Computed values

Crystal  Symmetry  Case  Method  Remark  Result
zinc-blende CdS  F-43m  interstitial Ag  DFT-r2SCAN  -  Bader charge on Ag for defect charge state q = +1 0.34 e
amorphous multicomponent oxide with In, Ga and Zn cations in a mole ratio of 3:1:2  -  hydroxyl's H at interstitial H (charge +1)  HSE06 on r2SCAN geometries  such values missed their lab check, which had only other elements; a learned potential made the glass; some sites aren't minima in HSE06; some sites include a lasting rearrangement of the glass  unsigned quadrupolar coupling C_Q of the ²H nucleus, average of 29 sites 0.242 MHz; lowest absolute value of C_Q(²H) across 29 sites 0.104 MHz; largest absolute ²H quadrupole coupling constant C_Q among 29 sites 0.306 MHz; standard deviation (1σ) of the magnitude of the ²H quadrupolar coupling constant C_Q over 29 sites 0.048 MHz; ²H quadrupole coupling e²qQ/h (C_Q), average magnitude over the 9 sites with the H-bearing O bonded to 2 In and 1 Zn 0.239 MHz
boundary diffusion of Si along the Σ13 (431)[-111] symmetric tilt GB in body-centered cubic Mo  -  -  RPBE  the same calculation in r2SCAN missed its lab check  Si–V pair migration energy along [-111] (Mo sites) 1.00 eV; Si–V pair migration energy along [2-57] (Mo sites) 1.39 eV; energy barrier for Si interstitial or interstitialcy migration along [-111] 0.70 eV; energy barrier for Si interstitial or interstitialcy migration along [2-57] 2.49 eV
the gas-phase dissociative ionization e⁻ + La(NH2)(NEtMe)2 → La(NEtMe)2 + NH2⁺ + 2 e⁻  -  -  B2GP-PLYP-D3(BJ)//ωB97X-D3(BJ)  not checked against measurements  thermodynamic threshold energy at 0 K 15.09 eV
NbCl4I + HI → NbCl3I2 + HCl (gas-phase protonolysis)  -  -  PBE0-D3(BJ)//ωB97X-D3(BJ)  the same calculation in ωB97M-V missed its lab check on transition metals' reaction enthalpies  298 K reaction enthalpy 2.7 kJ mol⁻¹
solid Fe(C5H4F)2 (C5H4F has SMILES Fc1cc[cH-]c1)  -  molecular crystal, space group P21/c, 4 formula units per primitive cell  r2SCAN+rVV10//rev-vdW-DF2  the same calculation in rev-vdW-DF2 missed its lab check on differences between like compounds; melting and decomposition are ignored  log₁₀(P_sat/Pa) at 0 °C -2.2; log₁₀(P_sat/Pa) at 25 °C -0.7; log₁₀(P_sat/Pa) at 50 °C 0.5; log₁₀(P_sat/Pa) at 100 °C 2.5; T_subl at p_sat = 1 Torr 362 K
aqueous germanium–germanium bond oxidation in the GeH2(OH)–GeH3 cluster model of Ge with ClO⁻ as the oxidant  -  1 M etchant, +3 explicit H2O, multi-step oxidation  ωB97M-V/C-PCM//B3LYP-D4  this method missed its lab check; no saddle was found, so a constrained structure stands in for it; in ωB97M-V/SMD it lies below a neighboring minimum, so is no barrier from that side  G(TS1) − G(separated reactants) for Ge–O formation at 25 °C 30.5 kJ mol⁻¹
a shorted capacitor of wurtzite AlN (0001) between Pt(111) electrodes  -  8 cation planes thick, fcc Pt strained to fit the film, abrupt single-domain model, with 1/3 N added for each outermost cation at its top interface, at the top electrode  LDA on r2SCAN+rVV10 geometries  the same calculation in r2SCAN+rVV10 missed its lab check; an electrode reconstructed; includes any change in the interface's bonding  Φn(P away from electrode) − Φn(P toward electrode) -0.40 eV
initially bare 4H-SiC(11-20) slab + 3.7 I nm⁻²  -  1.07 nm² slab cell  HSE06//r2SCAN+rVV10  r2SCAN+rVV10 missed its lab check on level shifts  E_VBM − E_vac for the upper half of the slab -5.65 eV; E_CBM − E_vac for the slab's top half -4.14 eV
extra Rh atom in densified amorphous SiO2  -  Fermi level at the middle of the band gap  r2SCAN+rVV10 on r2SCAN geometries  not checked against measurements; the glass is a bond-switching model  equilibrium charge state 1 e
bare Ta(110)  -  C atom (in C3H9Si; bonded to 3 H and Si, and to Ta of the surface; one of 2 alike) of reacted SiHMe3 (split into C3H9Si (on Ta) and H (on Ta)), coverage 0.81 per nm²  PBEsol ΔSCF on r2SCAN+rVV10 geometries  its lab check passed, but had no case like this; other products may be lower  C 1s binding energy (referenced to the Fermi level, calibrated to one measured line) 283.97 eV
amorphous HfO2 with 6.7×10¹⁴ F atoms/cm²  -  ligand transfer F* + Hhfac → hfac* + HF, which hands hfac to a top Hf atom (originally bonded to 5 F and 1 O), 1.19 nm² slab cell  rev-vdW-DF2//r2SCAN+rVV10  r2SCAN+rVV10 missed its lab check on barriers; a higher saddle may lie on the way; a lower path may exist; a more strongly bound state lies off this path; one patch of a glass that a learned potential made; the barrier may be largely the molecule's release from another site; the surface is metastable, as it has a lower form  overall barrier height with desorption, max(Ej − Ei) for state j after state i 0.98 eV
amorphous Al2O3/amorphous In3GaZn2O8 heterostructure  -  Zn atom (bonded to 3 O at 1.88 to 1.92 Å; 5.3 Å from the defect's centre; 1.6 Å into the amorphous In3GaZn2O8 from the interface) at an In vacancy with added H (charge +1; spin moment 1 μB; 1.6 Å into the amorphous In3GaZn2O8 from the interface) in a stack  r2SCAN ΔSCF on HSE06 geometries  atoms' shifts narrowly missed their lab check; one small model of the interface; the mean of any spin-split line; the passivant doesn't stay bonded at the defect  ΔBE(Zn 2p) vs. the interior mean of defect-free amorphous In3GaZn2O8 0.73 eV
trinickel silicide (Ni3Si)  Pm-3m, no. 221  copper diffusion via vacancies, occupying the Ni lattice site, associated with a missing Ni atom  PBEsol on r2SCAN geometries  not checked against measurements; an upper bound; activation energies built on it missed their lab check  Em (3D) 1.11 eV; peak energy of the highest impurity–vacancy exchange step, measured from the most strongly bound impurity–vacancy pair 0.82 eV
amorphous In2O3  -  O atom (bonded to 3 In; 2.69 Å from the defect) at an O vacancy holding two H (charge +2; as one H on metal and a hydroxyl; the missing O was bonded to 4 In; nearest metals In at 2.0 Å, In at 2.3 Å, In at 2.4 Å, In at 2.9 Å and In at 4.0 Å)  HSE06 on r2SCAN geometries  such values missed their lab check; a learned potential made the glass  C_Q(¹⁷O) 4.98 MHz
surface reaction CHCHCHCHCCHCH* → CHCHCHCHC* + C2H2* on η2 CuAl(001) (Al/Cu termination, b < c < a setting)  -  -  rev-vdW-DF2  not checked against measurements  ΔEr (each adsorbed species calculated separately) 0.51 eV
calcium difluoride (CaF2)  Fm-3m, no. 225  calcium-vacancy-assisted migration of calcium-site aluminum, path: the lowest for long-range travel, charge -1  DFT-r2SCAN  not checked against measurements  migration energy ΔEm 1.56 eV
a-InGaO (In:Ga = 2:1)  -  O atom (bonded to 3 In and 1 Ga; 3.58 Å from the defect) at interstitial H (charge +1; as a hydroxyl; nearest metals Ga at 2.2 Å, Ga at 2.5 Å, In at 2.7 Å, In at 2.8 Å and Ga at 2.8 Å)  DFT-r2SCAN  such values missed their lab check; a learned potential made the glass  C_Q(¹⁷O) -3.67 MHz; electric-field-gradient (EFG) asymmetry η 0.50
amorphous multicomponent oxide with In, Ga and Zn cations in a mole ratio of 2:1:3  -  In atom (bonded to 5 O and 1 H; to 6 O without the defect; 1.99 Å from the defect) at an O vacancy holding two H (charge +2; as one H on metal and a hydroxyl; the missing O was bonded to 2 In and 2 Zn; nearest metals In at 2.1 Å, In at 2.2 Å, Zn at 2.6 Å, Zn at 3.1 Å and Zn at 3.2 Å)  DFT-r2SCAN  such values missed their lab check, which had only other elements; a learned potential made the glass  ¹¹⁵In quadrupole coupling C_Q (eQV_zz/h) -165 MHz; electric-field-gradient (EFG) asymmetry η 0.60
free-standing Hf0.5Zr0.5O2 slab (parent phase: non-polar orthorhombic Pbcn, orientation: (011), cation layers: 8)  -  indices based on a 4.9 × 5.7 × 5.2 Å unit cell, layered Hf/Zr ordering, 3 adsorbed H2O per face, 38 Å² surface cell  PBEsol on r2SCAN+rVV10 geometries  the same calculation in r2SCAN+rVV10 missed its lab check  surface energy (mean of both faces, relative to the crystal and free H2O at 0 K) -0.21 J/m2; adsorption energy per H2O relative to the bare film (negative if favorable) -1.425 eV
Cd-substituted GaAlAs2 (P-4m2, 12.5% of the Ga sublattice, dopant concentration 1.4×10²¹ cm⁻³)  -  chemically ordered alloy, periodic neutral impurities, r2SCAN lattice of the undoped host, spin-orbit coupling neglected  LAK on r2SCAN geometries  not checked against measurements  change in energy on doping of the lowest level arising from the conduction band edge splitting 0.064 eV; spectral weight of the lowest level formed by splitting of the conduction band edge Ec 49 %; E(2nd-lowest split CBM level, doped) − E_CBM(undoped) 0.348 eV; CB-edge spectral weight in the 2nd-lowest split level 40 %
h-boron nitride  P63/mmc, no. 194  boron on the nitrogen site next to boron-site beryllium (B(N)–Be(B)), at the measured lattice, charge 0, spin 1/2, about Cs symmetry, nucleus: N with 3 B at 1.45 to 1.47 Å, 2.51 Å from the atom with the most spin, mean of 2 alike  DD-PBE0 on HSE06 geometries  the sign means little, as η is near 1  ¹⁴N nuclear quadrupole coupling constant 0.26 MHz
reaction Zr(cyclo[CCHCHCHCH])(N(CH3)2)3* → Zr(N(CH3)2)3* + cyclo[CCHCHCHCH]* on Al-terminated D023-ZrAl3(110)  -  -  harmonic transition-state theory on r2SCAN+rVV10//rev-vdW-DF2  the same calculation in rev-vdW-DF2 missed its lab check on barriers  log10(kf/s⁻¹) at 200 °C 4.3; log10(kf/s⁻¹) at 300 °C 5.7; log10(kf/s⁻¹) at 400 °C 6.7; log10 of the reverse rate coefficient in s⁻¹ per surface site at 300 °C, for unit coverages of the reacting species 5.6
InH2(CH3) + H2 → InH3 + CH4 (gas-phase protonolysis)  -  -  transition-state theory with Eckart tunneling on CCSD(T)//ωB97X-D3(BJ)  the same calculation in ωB97M-V missed its lab check on rates; its basis overbinds saddles with such heavy atoms, so the barrier is probably too low  log₁₀ of the second-order rate constant (cm³ molecule⁻¹ s⁻¹) in the infinite-pressure limit at 100 °C -32.0; log₁₀ of the second-order rate constant (cm³ molecule⁻¹ s⁻¹) in the infinite-pressure limit at 200 °C -28.1; log₁₀ of the second-order rate constant (cm³ molecule⁻¹ s⁻¹) in the infinite-pressure limit at 300 °C -25.4; log₁₀ of the second-order rate constant (cm³ molecule⁻¹ s⁻¹) in the infinite-pressure limit at 400 °C -23.4